Computed values

bare ZrN(100), ordered monolayer of the phosphonic acid C8H19O3P (R-PO(OH)2 → RPO3H* + ½ H2, R = octyl)
functional: rev-vdW-DF2
remark: not checked against measurements; a small difference, which magnifies errors
reaction energy per additional molecule as coverage goes from 3.18 to 3.82 nm⁻² (negative if favourable): -4.3 eV
reaction energy per additional molecule as coverage goes from 3.82 to 4.77 nm⁻² (negative if favourable): -4.5 eV

clean Ni(111), ordered monolayer of the phosphonic acid C7H9O3P (R-PO(OH)2 → RPO3H* + ½ H2, R = benzyl)
functional: rev-vdW-DF2
remark: not checked against measurements; a small difference, which magnifies errors
reaction energy per additional molecule as coverage goes from 3.21 to 3.85 nm⁻² (negative if favourable): -1.6 eV
reaction energy per additional molecule as coverage goes from 3.85 to 4.81 nm⁻² (negative if favourable): -1.3 eV